Computed values

- TiSi3O8 (space group R-3m, no. 166), ordering with R-3m symmetry, 50% of pairs unlike: PBEsol+U (remark: doubtful: it includes the strain energy of another functional's geometry) energy relative to the R3m ordering with 50% unlike pairs 0.177 meV atom⁻¹